Crystal; Symmetry; System; Functional; Remark; Result
a shorted capacitor of wurtzite Al0.67Sc0.33N (0001) between Mo(110) electrodes; -; 8 cation planes thick, ordered alloy with zigzag chains of the rarer cation, bcc Mo strained to fit the film, abrupt single-domain model, with 1 N removed and 1 O added for each outermost cation at its top interface, polarized away from the top interface; HSE06 band edges on the r2SCAN+rVV10 line-up; this method missed its lab check; "electron SBH at the interface on the tail side of the polarization vector 1.32 eV; electron barrier height for polarization directed toward the interface 1.80 eV; hole Schottky barrier height with polarization pointing away from the interface 3.00 eV; Φ_p (P pointing toward the interface) 2.51 eV"
bond scission in Ir(CH2CHCH2)3* to give Ir(CH2CHCH2)2* and CH2CHCH2* on Ir(211) with a pre-existing CO adlayer of density 7.7 nm⁻²; -; periodic surface cell of 1.82 square nanometres; optB88-vdW//rev-vdW-DF2; the same calculation in rev-vdW-DF2 missed its lab check on clean surfaces' barriers; "activation energy from the adsorbed reactant 0.43 eV; transition-state energy relative to that on the clean surface, both referenced to the gas phase 2.97 eV"
Ru1 Si1; Pm-3m; interstitial iridium diffusion; PBEsol on r2SCAN geometries; not checked against measurements; "migration barrier in all three dimensions 0.63 eV; dissolution energy of Ir at the rate-limiting saddle point (reference: bulk iridium) 8.22 eV; ΔE (true interstitial − most stable form, on a host atom's site) 0.00 eV; diffusion barrier between interstitial sites, excluding paths that rest on a host atom's site 0.67 eV"
La-doped polar orthorhombic ZrO2 (Pca2₁) with La on 12.5% of cation sites and charge-compensating vacancies on 3.12% of O sites; -; Zr28La4O62 SQS supercell, one configuration, matched to the polar phase's (001) plane at 0% biaxial strain, own lowest-energy orientation; r2SCAN; "not checked against measurements; the best-oriented polar phase is strongly distorted"; "shortest axis of the pseudocubic unit cell 5.150 Å; intermediate pseudocubic lattice parameter 5.208 Å; long-axis lattice parameter of the pseudocubic cell 5.296 Å"
reaction Ni(dmap)2* → Ni(dmap)* + dmap* on Ni/Si-terminated NiSi(111) precovered with 3.9 I per nm²; -; 1.54 nm² cell, dmap: 1-dimethylamino-2-propoxide; rev-vdW-DF2; "this method missed its lab check on clean surfaces' barriers; any barrier to entering the layer is left out"; energy of the activated complex relative to the reactant in the gas phase -3.43 eV
In2O3 (amorphous); -; O atom (bonded to 4 In at 2.06 to 2.37 Å), non-defective cell, melt-quench realization 6; r2SCAN with semicore states; "such values missed their lab check; a learned potential made the glass"; ¹⁷O quadrupolar coupling constant C_Q 2.12 MHz
monoclinic HfO2; P21/c; hafnium-site yttrium paired with hafnium-site tin, charge 0, spin 1/2, about C1 symmetry, nucleus: Sn with 6 O at 2.00 to 2.13 Å, part of the defect, 2.71 Å from the atom with the most spin; PBEsol on HSE06 geometries; -; net unpaired spin inside the atomic Voronoi polyhedron -0.004 electrons
orthorhombic Sb2Se3; Pnma; sodium at an interstitial site; HSE06; this charge state isn't settled; shortest Na–Se bond length, q = -1 2.74 Å
aqueous conversion of [Hf(C2H5O2)(OH)(H2O)6]²⁺ (dodecahedral, singlet, ligand bound by 1 alcohol O, protonated at alcohol O) to [Hf(C2H5O2)(OH)(H2O)4]²⁺ (octahedral, singlet, ligand bound by 1 alcohol O, protonated at alcohol O); -; "balanced by liquid water; ligand, in any protonation state: ethylene glycol"; LC-ωPBE-D3(BJ)/SMD//B3LYP-D4 with no outer waters; not checked against measurements; standard Gibbs energy change (ΔG°, 25 °C) -17.1 kJ/mol
beta-Si3N4; P63/m; Ti on Si's site next to a vacancy of N, on the N site with 3 Si neighbours at a mean 1.73 Å, net spin 0 μB at charge +1 and 1 μB at charge 0; HSE06; such values missed their lab check; "reorganisation energy λ for q = +1, starting at the q = 0 equilibrium geometry 0.79 eV; Huang-Rhys parameter for charge state +1, from the relaxed geometry of charge state 0 14; ħΩ (charge +1, +1/0 configuration coordinate) 48 meV; reorganisation energy λ for q = 0, starting at the q = +1 equilibrium geometry 0.79 eV; Huang-Rhys parameter for charge state 0, from the relaxed geometry of charge state +1 13; ħΩ (charge 0, +1/0 configuration coordinate) 49 meV"
IrAl; Pm-3m; Hf on Al's site; r2SCAN; "not checked against measurements; the ideal crystal is unstable in this method"; Hf impurity formation energy, referenced to bulk Hf and bulk Al 0.75 eV
dissociation of Ta(NH)I3* into TaNI3* and H* on N-terminated ε-TaN(10-11); -; -; harmonic transition-state theory on optB88-vdW//rev-vdW-DF2; "the same calculation in rev-vdW-DF2 missed its lab check on barriers; a pose with a barely broken bond is lower; further bonds break past the saddle"; "log10(k_f/s⁻¹) at 200 °C 1.7; log10(k_f/s⁻¹) at 300 °C 3.7; log10(k_f/s⁻¹) at 400 °C 5.0"
amorphous In-Ga-Zn oxide (In:Ga:Zn = 1:3:6); -; "Zn atom (bonded to 4 O; 3.71 Å from the defect) at an O vacancy holding one H (charge -1; as H on metal; the missing O was bonded to 2 Ga and 2 Zn; nearest metals Zn at 1.8 Å, Zn at 2.2 Å, Ga at 2.7 Å, Ga at 3.1 Å and Ga at 3.4 Å)"; r2SCAN; "such values missed their lab check; a learned potential made the glass; it may ionize in a larger cell; metals trap two of the electrons, and in HSE06 such forms are almost never as stable as charge +1"; "⁶⁷Zn NMR quadrupolar coupling parameter C_Q 29.4 MHz; EFG asymmetry parameter η 0.41"
Zn2SnO4 (P4122) doped with 3.1×10^21 cm^-3 Mo on Sn sites (25% substitution); -; regularly spaced neutral dopants, constrained to the pristine r2SCAN cell, no SO coupling; HSE06 on r2SCAN geometries; not checked against measurements; calculated E_C − E_V of the undoped host 3.228 eV
Sr,Ta-codoped polar orthorhombic ZrO2 (Pca2₁) with 6.25% Sr and 12.5% Ta on the cation sites; -; zero stress, single Zr26Ta4Sr2O64 SQS cell, homogeneous polarization switching with polar and spacer layers interchanged; PBEsol; not checked against measurements; "energy difference between the reversed and initial states at fixed dopant positions 4.4 meV per formula unit; switched charge density along c divided by two (P_s) 49.9 μC/cm2"
α-cristobalite SiO2(101) with 4.9 single silanols per nm²; -; "Sb atom (in C2H6O2Sb; bonded to 2 O, and to O of the surface) of the adsorbed product of the step O-Sb(OEt)2* + H2O → O-Sb(OH)(OEt)* + EtOH (earlier: Sb(OEt)3 binds at O-H and loses OEt as EtOH), coverage 0.61 per nm²"; r2SCAN on r2SCAN+rVV10 geometries; the product may have lower forms; Bader charge on Sb in the ground state 1.93 e
amorphous SiCN:H dielectric whose H atomic fraction is 21% (represented by Si46N32C26H28); -; reaction Si-N + HCl → Si-Cl + H-N of one molecule with one Si-N bond, at one 1.79 Å bond picked for a low product, with the attacked Si bonded to 1 H and 3 N, and the leaving N to 3 Si at angles of 89° and 120° to the bond, in the product; r2SCAN+rVV10; the glass is a bond-switching model; "leaving-group distance d(Si–N_lg) at the attacked Si 3.65 Å; separation between the Si under attack and the incoming molecule's Cl 2.07 Å; internuclear distance r from the transferred H to the Cl of the attacking molecule 4.17 Å; distance between the leaving N and the transferred H 1.03 Å"
Al1 N1; -; aluminum-site zirconium paired with nitrogen-site oxygen, charge +1, spin 1/2, about Cs symmetry, nucleus: Al with 4 N at 1.86 to 1.93 Å, 2.95 Å from the atom with the most spin, mean of 2 alike; DD-PBE0 on HSE06 geometries; the isotropic part lacks core polarization; "²⁷Al isotropic hyperfine coupling constant 6.22 MHz; ²⁷Al dipolar hyperfine coupling b (A_∥ = a_iso + 2b) -0.45 MHz"
all-amorphous HfO2-on-In2O3 stack; -; "O vacancy with added N (charge -1; at the interface; nearest its centre are N at 0.0 Å, Hf at 2.1 Å and Hf at 2.1 Å) in a stack"; PBEsol on HSE06 geometries; "atoms' shifts narrowly missed their lab check; one small model of the interface"; "change in Hf 4f binding energy on introducing the defect (initial-state model, single atom, lower in value of 2 kinds of site 2.1 Å from the defect centre) -0.48 eV; defect-induced chemical shift of the hafnium 4f binding energy (initial state, one atom, higher-valued of 2 environments at 2.1 Å from the defect centre) -0.42 eV; initial-state In 3d XPS shift produced by the defect at a single atomic site 2.2 Å from its center -0.31 eV; initial-state Hf 4f XPS shift produced by the defect at a single atomic site 2.2 Å from its center -0.35 eV; initial-state O 1s XPS shift produced by the defect at a single atomic site 2.6 Å from its center -0.25 eV; initial-state O 1s XPS shift produced by the defect at a single atomic site 2.7 Å from its center -0.38 eV"
adsorbed SiH3N(CH3)2 on the Co/Si-terminated (100) surface of CoSi at a cyclopentadienyl precoverage of 1.9 nm⁻²; -; periodic surface cell of 1.56 square nanometres; RPBE//rev-vdW-DF2; "the same calculation in rev-vdW-DF2 missed its lab check on clean surfaces; it may split as it lands; an adsorbed state may be short-lived; the clean surface's cell may differ in width"; change in adsorbate binding energy from the clean surface (positive = weakened, negative = strengthened) 0.39 eV
a-InGaZnO4 (cooling rate 270 K/ps); -; "O atom (neighbours Ga at 1.86 Å (which has 5 O), Ga at 1.86 Å (3 O), Ga at 2.16 Å (5 O); 3.13 Å from the defect) at an O vacancy (charge 0; the missing O was bonded to 1 In and 2 Ga; nearest metals Ga at 1.4 Å, Ga at 1.5 Å, In at 2.3 Å, In at 3.3 Å and In at 3.7 Å)"; r2SCAN with half a core hole; "such values missed their lab check; a learned potential made the glass; includes a lasting rearrangement of the glass"; "shift in the O K-edge absorption threshold with respect to the same atom without the defect -0.24 eV; O K-edge XAS spectral centroid relative to that of the same atom in the absence of the defect 0.05 eV"
amorphous In-Ga-Zn oxide (In:Ga:Zn = 2:1:3); -; O atom (neighbours Zn at 1.96 Å (which has 4 O), In at 2.09 Å (5 O), In at 2.13 Å (6 O), In at 2.40 Å (6 O)), defect-free, quenched sample 6, 1 eV broadening, energy scale calibrated to ZnO's measured peak; r2SCAN with half a core hole; "such values missed their lab check; a learned potential made the glass"; "O K-edge XANES onset energy at σ = 0.25 Mb 531.48 eV; center of gravity of the O K-edge absorption from 528 to 548 eV 538.59 eV; oxygen K-edge absorption peak energy (1st of 3 peaks) 532.9 eV; photon energy of O K-edge absorption peak 2 of 3 536.4 eV; E_peak (O K-edge absorption, peak 3 of 3) 546.9 eV"
reaction Ti(CH3CH(CH3)O)2* + H* → Ti(CH3CH(CH3)O)* + CH3CH(CH3)OH* on Si/Ti-terminated C54-TiSi2(131) (axes a < b < c); -; -; harmonic transition-state theory on r2SCAN+rVV10//rev-vdW-DF2; "the same calculation in rev-vdW-DF2 missed its lab check on barriers; no saddle was found on the path"; "log10 of the forward reaction rate per site in s⁻¹ at unit coverages and 200 °C -10.5; log10 of the forward reaction rate per site in s⁻¹ at unit coverages and 300 °C -6.2; log10 of the forward reaction rate per site in s⁻¹ at unit coverages and 400 °C -3.1; log10 of the reverse rate constant in s⁻¹ at 300 °C, per site at unit coverages 9.7"
rhombohedral LaAlO3; -; interstitial silver diffusion, path: the lowest for long-range travel, charge +2; HSE06; not checked against measurements; E_m 1.87 eV